First-principles data

compound  space group  case  method  remark  result
C40 CrSi2  -  Pt dopant on a Si site (Pt_Si), on 1 of 18 sublattice sites  DFT-PBEsol  doubtful: the moment doesn't fit the electron count, so bands are partly filled on this k-mesh  total magnetization of the cell 1.463 Bohr magnetons; largest on-site spin moment 0.196 Bohr magnetons
Al9NbTi2  I4/mmm, no. 139  Sc dopant on a Ti site (Sc_Ti), on 1 of 8 sublattice sites  MACE-MPA-0 (machine-learned potential)  -  substitutional energy 0.28 eV
Al3Ru6Nb2Ti  I4/mmm, no. 139  neutral Ru antisite on the Nb site (Ru_Nb), vs. pure elements, 24 atoms/cell  SevenNet-0 (machine-learned potential)  -  formation energy 1.85 eV
WPd2Ag  P4/mmm  -  DFT-HSE06  doubtful: it includes the strain energy of another functional's geometry  ΔH_f -0.05 eV per atom
Bi3Ga3Zr10  P-62m, no. 189  -  DFT-HSE06  -  density of electronic states g(E) within roughly 0.4 eV on either side of the Fermi level 0.451 states/eV per atom
GeSi11  R3, no. 146  neutral Si vacancy (V_Si) (site 3 of 7), supercell of 48 atoms  DFT-HSE06  -  theoretical HOMO-LUMO energy gap ΔE_HL 0.000 eV; total magnetization of the cell 2 Bohr magnetons; largest on-site spin moment 0.272 Bohr magnetons
CoScH3  Cmcm, no. 63  -  DFT-r2SCAN  -  ΔH_f -0.49 eV per atom
ZnTiZrSi  F222, no. 22  -  AM05  -  density of electronic states g(E) within roughly 0.4 eV on either side of the Fermi level 0.677 states/eV per atom